compound, case, functional, remark, result
a-InGaZnO (In:Ga:Zn = 4:1:1), "O atom (bonded to 3 In; 2.78 Å from the defect) at an O vacancy holding one H (charge +1; as H on metal; the missing O was bonded to 4 In; nearest metals In at 2.1 Å, In at 2.3 Å, In at 2.5 Å, In at 2.6 Å and Ga at 3.3 Å)", r2SCAN, "not checked against measurements; a learned potential made the glass; without the cell's charged background, about 0.2 eV higher per unit of positive charge; with the core hole its sign may differ", initial-state O 1s core-level shift (CLS) from the mean O binding energy in the defect-free film -0.26 eV; initial-state oxygen 1s core-electron binding energy minus that of the same atom without the defect 0.43 eV
amorphous In-Zn mixed oxide with a molar In-to-Zn ratio of 1:1, "O atom (bonded to 3 In and 1 Zn; 3.00 Å from the defect) at an O vacancy (charge 0; the missing O was bonded to 3 In; nearest metals In at 2.0 Å, In at 2.3 Å, In at 2.6 Å, Zn at 3.2 Å and Zn at 3.3 Å)", r2SCAN, not checked against measurements; a learned potential made the glass; it may ionize in a larger cell; with the core hole its sign may differ, initial-state O 1s core-level shift (CLS) from the mean O binding energy in the defect-free film 0.39 eV; initial-state oxygen 1s core-electron binding energy minus that of the same atom without the defect 0.47 eV
a-InGaZnO (In:Ga:Zn = 2:3:1), "O atom (bonded to 2 Ga and 1 Zn; 2.94 Å from the defect) at interstitial H (charge -1; as a hydroxyl; nearest metals Ga at 2.3 Å, Zn at 2.5 Å, In at 2.6 Å, Ga at 3.1 Å and In at 3.1 Å)", r2SCAN, "not checked against measurements; a learned potential made the glass; metals trap two of the electrons, and in HSE06 such forms are almost never as stable as charge +1; includes a lasting rearrangement of the glass; without the cell's charged background, about 0.2 eV higher per unit of positive charge; with the core hole its sign may differ", initial-state O 1s core-level shift (CLS) from the mean O binding energy in the defect-free film 0.19 eV; initial-state oxygen 1s core-electron binding energy minus that of the same atom without the defect 0.09 eV
a-InGaZnO (In:Ga:Zn = 10:1:1), "O atom (bonded to 2 In and 1 Ga; to 3 In and 1 Ga without the defect; 3.09 Å from the defect) at interstitial H (charge -1; as a hydroxyl; nearest metals Ga at 2.7 Å, Zn at 2.7 Å, In at 2.8 Å, In at 3.0 Å and In at 3.2 Å)", r2SCAN, "not checked against measurements; a learned potential made the glass; it may ionize in a larger cell; metals trap two of the electrons, and in HSE06 such forms are almost never as stable as charge +1; includes a lasting rearrangement of the glass; without the cell's charged background, about 0.2 eV higher per unit of positive charge; with the core hole its sign may differ", initial-state O 1s core-level shift (CLS) from the mean O binding energy in the defect-free film -0.22 eV; initial-state oxygen 1s core-electron binding energy minus that of the same atom without the defect -0.16 eV
amorphous In-Ga-Zn oxide (In:Ga:Zn = 2:1:3), "O atom (bonded to 2 In and 2 Zn; to 2 In and 1 Zn without the defect; 2.64 Å from the defect) at an O vacancy holding two H (charge 0; as two H on metals; the missing O was bonded to 4 In; nearest metals In at 2.2 Å, In at 2.3 Å, In at 2.4 Å, In at 2.8 Å and Zn at 3.0 Å)", r2SCAN, not checked against measurements; a learned potential made the glass; with the core hole its sign may differ, initial-state O 1s core-level shift (CLS) from the mean O binding energy in the defect-free film -0.06 eV; initial-state oxygen 1s core-electron binding energy minus that of the same atom without the defect 0.39 eV
a-InGaZnO (In:Ga:Zn = 1:2:1), "O atom (bonded to 2 Ga and 1 Zn; 3.90 Å from the defect) at an O vacancy (charge 0; the missing O was bonded to 2 In, 1 Ga and 1 Zn; nearest metals Zn at 1.7 Å, In at 2.1 Å, In at 2.1 Å, Ga at 2.5 Å and In at 3.3 Å)", r2SCAN, not checked against measurements; a learned potential made the glass; with the core hole its sign may differ, initial-state O 1s core-level shift (CLS) from the mean O binding energy in the defect-free film -0.34 eV; initial-state oxygen 1s core-electron binding energy minus that of the same atom without the defect -0.18 eV
a-InGaZnO (In:Ga:Zn = 5:1:6), "O atom (bonded to 1 In, 1 Ga and 2 Zn; 2.41 Å from the defect) at an O vacancy with one H 2.7 Å away (charge -1; as H on metal; the missing O was bonded to 2 In and 2 Zn; the metals nearest to the vacant site are In at 1.7 Å, Zn at 1.9 Å, In at 2.0 Å, Zn at 2.7 Å and Ga at 3.6 Å)", r2SCAN, "not checked against measurements; a learned potential made the glass; it may ionize in a larger cell; metals trap two of the electrons, and in HSE06 such forms are almost never as stable as charge +1; without the cell's charged background, about 0.2 eV higher per unit of positive charge; with the core hole its sign may differ", initial-state O 1s core-level shift (CLS) from the mean O binding energy in the defect-free film 0.12 eV; initial-state oxygen 1s core-electron binding energy minus that of the same atom without the defect -0.07 eV
amorphous In-Ga mixed oxide with a molar In-to-Ga ratio of 1:5, "O atom (bonded to 3 Ga; 2.70 Å from the defect) at an O vacancy with one H 3.2 Å away (charge -1; as H on metal; the missing O was bonded to 3 Ga; the metals nearest to the vacant site are Ga at 1.6 Å, In at 1.8 Å, Ga at 2.1 Å, Ga at 3.1 Å and Ga at 3.4 Å)", r2SCAN, "not checked against measurements; a learned potential made the glass; metals trap two of the electrons, and in HSE06 such forms are almost never as stable as charge +1; without the cell's charged background, about 0.2 eV higher per unit of positive charge; with the core hole its sign may differ", initial-state O 1s core-level shift (CLS) from the mean O binding energy in the defect-free film 0.07 eV; initial-state oxygen 1s core-electron binding energy minus that of the same atom without the defect -0.30 eV
a-InGaZnO (In:Ga:Zn = 3:1:2), "O atom (bonded to 2 In, 1 Ga and 1 Zn; 3.49 Å from the defect) at an O vacancy (charge 0; the missing O was bonded to 4 In; nearest metals In at 2.0 Å, In at 2.1 Å, In at 2.2 Å, In at 2.6 Å and Ga at 3.5 Å)", r2SCAN, not checked against measurements; a learned potential made the glass; includes a lasting rearrangement of the glass; with the core hole its sign may differ, initial-state O 1s core-level shift (CLS) from the mean O binding energy in the defect-free film 0.70 eV; initial-state oxygen 1s core-electron binding energy minus that of the same atom without the defect 0.04 eV
amorphous In-Zn mixed oxide with a molar In-to-Zn ratio of 1:2, "O atom (bonded to 1 In and 3 Zn; 3.00 Å from the defect) at an O vacancy holding two H (charge +2; as one H on metal and a hydroxyl; the missing O was bonded to 1 In and 3 Zn; nearest metals Zn at 1.9 Å, Zn at 2.0 Å, In at 2.2 Å, Zn at 2.2 Å and Zn at 2.8 Å)", r2SCAN, "not checked against measurements; a learned potential made the glass; without the cell's charged background, about 0.2 eV higher per unit of positive charge; with the core hole its sign may differ", initial-state O 1s core-level shift (CLS) from the mean O binding energy in the defect-free film -0.05 eV; initial-state oxygen 1s core-electron binding energy minus that of the same atom without the defect -0.13 eV
amorphous In-Ga mixed oxide with a molar In-to-Ga ratio of 2:1, "O atom (bonded to 1 In and 2 Ga; 3.67 Å from the defect) at interstitial H (charge +1; as a hydroxyl; nearest metals In at 2.5 Å, In at 2.6 Å, In at 2.8 Å, Ga at 2.9 Å and In at 3.0 Å)", r2SCAN, "not checked against measurements; a learned potential made the glass; includes a lasting rearrangement of the glass; without the cell's charged background, about 0.2 eV higher per unit of positive charge; with the core hole its sign may differ", initial-state O 1s core-level shift (CLS) from the mean O binding energy in the defect-free film 0.16 eV; initial-state oxygen 1s core-electron binding energy minus that of the same atom without the defect 0.00 eV
amorphous In-Ga mixed oxide with a molar In-to-Ga ratio of 1:1, "O atom (bonded to 2 In and 1 Ga; 3.65 Å from the defect) at interstitial H (charge -1; as a hydroxyl; nearest metals Ga at 2.5 Å, In at 2.5 Å, In at 2.7 Å, In at 2.7 Å and In at 2.8 Å)", r2SCAN, "not checked against measurements; a learned potential made the glass; it may ionize in a larger cell; metals trap two of the electrons, and in HSE06 such forms are almost never as stable as charge +1; includes a lasting rearrangement of the glass; without the cell's charged background, about 0.2 eV higher per unit of positive charge; with the core hole its sign may differ", initial-state O 1s core-level shift (CLS) from the mean O binding energy in the defect-free film -0.39 eV; initial-state oxygen 1s core-electron binding energy minus that of the same atom without the defect 0.34 eV
amorphous Ga-Zn mixed oxide with a molar Ga-to-Zn ratio of 1:1, "O atom (bonded to 2 Ga and 1 Zn; 2.85 Å from the defect) at an O vacancy holding one H (charge +1; as H on metal; the missing O was bonded to 1 Ga and 3 Zn; nearest metals Ga at 1.9 Å, Zn at 2.1 Å, Zn at 2.7 Å, Ga at 2.8 Å and Zn at 3.1 Å)", r2SCAN, "not checked against measurements; a learned potential made the glass; without the cell's charged background, about 0.2 eV higher per unit of positive charge; with the core hole its sign may differ", initial-state O 1s core-level shift (CLS) from the mean O binding energy in the defect-free film 0.16 eV; initial-state oxygen 1s core-electron binding energy minus that of the same atom without the defect 0.17 eV
amorphous In-Ga mixed oxide with a molar In-to-Ga ratio of 1:2, "O atom (neighbours Ga at 1.80 Å (which has 4 O), Ga at 1.86 Å (5 O), In at 2.33 Å (6 O); 2.6 Å from the defect) at an O vacancy (charge 0; the missing O was bonded to 3 Ga; nearest metals Ga at 1.6 Å, Ga at 2.0 Å, Ga at 2.1 Å, In at 3.3 Å and Ga at 3.4 Å)", r2SCAN, not checked against measurements; a learned potential made the glass; includes a lasting rearrangement of the glass; with the core hole its sign may differ, initial-state O 1s core-level shift (CLS) from the mean O binding energy in the defect-free film -0.33 eV; initial-state oxygen 1s core-electron binding energy minus that of the same atom without the defect 0.53 eV
a-InGaZnO (In:Ga:Zn = 1:3:6), "O atom (bonded to 2 In and 2 Zn; 2.53 Å from the defect) at an O vacancy (charge +2; the missing O was bonded to 1 In, 1 Ga and 2 Zn; nearest metals Ga at 2.2 Å, Zn at 2.2 Å, Zn at 2.3 Å, In at 2.5 Å and Zn at 2.9 Å)", r2SCAN, "not checked against measurements; a learned potential made the glass; without the cell's charged background, about 0.2 eV higher per unit of positive charge; with the core hole its sign may differ", initial-state O 1s core-level shift (CLS) from the mean O binding energy in the defect-free film 0.36 eV; initial-state oxygen 1s core-electron binding energy minus that of the same atom without the defect 0.72 eV
amorphous Ga-Zn oxide (Ga:Zn = 5:1), "O atom (neighbours Ga at 1.89 Å (which has 4 O), Ga at 1.92 Å (4 O), Ga at 1.97 Å (6 O), Zn at 2.07 Å (6 O)), defect-free, quenched sample 3", r2SCAN, not checked against measurements; a learned potential made the glass, initial-state O 1s core-level shift (CLS) from the mean O binding energy in the defect-free film 0.45 eV